{"formula": "ordered Ge0.2Si0.8C", "sg": "Imm2, #44", "xc": "DFT-r2SCAN", "remark": "without LO-TO splitting", "highest optical phonon frequency at Γ [cm-1]": 895}
{"formula": "Ga2AlP2Sb", "sg": "Imm2, #44", "xc": "DFT-r2SCAN", "atomic volume [Å3/atom]": 23.0}
{"formula": "AgScSe2", "sg": "R-3m, #166", "xc": "DFT-PBEsol", "minimum optical phonon frequency ω_min at the Γ point (imaginary modes negative) [cm-1]": 56.45}
{"formula": "CuSn4", "sg": "Ccce", "xc": "DFT-HSE06", "minimum optical phonon frequency ω_min at the Γ point (imaginary modes negative) [cm-1]": 34.30}
{"formula": "Ti2ZnGa", "sg": "I4/mmm", "case": "on the lattice of Ti2ZnSn", "xc": "DFT-r2SCAN", "computed energy gap [eV]": 0.00}
{"formula": "HgCu", "sg": "P-6m2, #187", "xc": "PET-OMAD-S (machine-learned potential)", "elastic stiffness constant C44 [GPa]": 40.06, "Poisson's ratio (Voigt–Reuss–Hill average)": 0.416, "isotropic aggregate V_P [km/s]": 3.059, "transverse sound velocity v_t of the polycrystalline aggregate [km/s]": 1.159, "Debye temperature Θ_D from the average sound velocity [K]": 154.4}
{"formula": "Y2RuNiZn", "sg": "Imm2, #44", "case": "(001)-plane biaxial strain: -1%", "xc": "MACE-MPA-0 (machine-learned potential)", "minimum optical phonon frequency ω_min at the Γ point (imaginary modes negative) [cm-1]": 92.07}
{"formula": "Sr2RuGa", "sg": "R3m, #160", "case": "at 1.5 GPa", "xc": "HSEsol", "density of states within about 0.2 eV of the Fermi energy [states/eV per atom]": 0.658, "average v_F [10⁵ m/s]": 4.565}